optB88-vdW run on ordered Sr₀.₅Ca₀.₅TiO₃ (Fm3̄m) (remark: doubtful: the cell and its end members may not have kept one structure) finished: energy of mixing from SrTiO3 and CaTiO3 in the Pm-3m structure = 2.862 meV/atom